DFT results

We ran AM05 on TiNbO4 (space group Cmmm) (at 4 GPa) and found that its D(E) averaged from about 0.2 eV below to about 0.2 eV above EF is 0.545 states/eV per atom.
We ran LDA on PdIr3Ge4 (space group Pm) (on the lattice of PdNi3Ge4) and found that its D(E) averaged from about 0.2 eV below to about 0.2 eV above EF is 0.332 states/eV per atom.
When WRe (space group Pm-3m) is calculated with PBEsol, the D(E) averaged from about 0.2 eV below to about 0.2 eV above EF is 0.853 states/eV per atom, the mean Fermi velocity ⟨vF⟩ is 6.385 10⁵ m/s, the Drude ħω_p (rms average over x, y and z) is 8.644 eV and the direction-averaged ρλ is 4.854 10⁻¹⁶ Ω m².
We ran PBEsol on K2CuFeH6 (space group P4/mmm) and found that its D(E) averaged from about 0.2 eV below to about 0.2 eV above EF is 0.468 states/eV per atom, its spin polarization P close to the Fermi level is -79.01 % and its largest local spin magnetic moment μ_spin is 2.073 Bohr magnetons.
When ScB₃N₄ (space group Imm2) (P = 3 GPa) is calculated with LDA, the D(E) averaged from about 0.2 eV below to about 0.2 eV above EF is 0.129 states/eV per atom.
When Ba2MnNiO6 (space group P4/mmm) (-1% uniaxial strain along [110]) is calculated with revPBE, the D(E) averaged from about 0.2 eV below to about 0.2 eV above EF is 0.971 states/eV per atom, the spin polarization P close to the Fermi level is -2.69 % and the largest local spin magnetic moment μ_spin is 2.415 Bohr magnetons.
We ran r2SCAN on Heusler TmAg₂In and found that its D(E) averaged from about 0.2 eV below to about 0.2 eV above EF is 2.335 states/eV per atom, its mean Fermi velocity ⟨vF⟩ is 1.441 10⁵ m/s, its spin polarization P close to the Fermi level is -83.31 % and its largest local spin magnetic moment μ_spin is 1.548 Bohr magnetons.
We ran r2SCAN on CoAg (space group R3̄m) and found that its D(E) averaged from about 0.2 eV below to about 0.2 eV above EF is 0.537 states/eV per atom, its mean Fermi velocity ⟨vF⟩ is 5.383 10⁵ m/s, its spin polarization P close to the Fermi level is -52.03 % and its largest local spin magnetic moment μ_spin is 2.029 Bohr magnetons.
We ran LDA on HfV₂O₆ (space group C222) (ISPIN = 1) and found that its D(E) averaged from about 0.2 eV below to about 0.2 eV above EF is 0.702 states/eV per atom.
We ran PBE+D3(BJ) on Ge3S4Se2 (space group P-3m1) and found that its D(E) averaged from about 0.2 eV below to about 0.2 eV above EF is 0.141 states/eV per atom, its Hill shear modulus is 23.04 GPa, its aggregate Young's modulus Y (VRH) is 58.05 GPa, its elastic modulus C11 is 134.6 GPa, its elastic modulus C12 is 47.76 GPa and its elastic modulus C13 is 13.53 GPa.
When InGaN₂ (space group P4/mmm) (P = 10 GPa) is calculated with PBEsol+D3(BJ) (remark: doubtful), the D(E) averaged from about 0.2 eV below to about 0.2 eV above EF is 0.080 states/eV per atom.
When InB2Sb3 (space group P3m1) is calculated with PBEsol, the D(E) averaged from about 0.2 eV below to about 0.2 eV above EF is 0.367 states/eV per atom.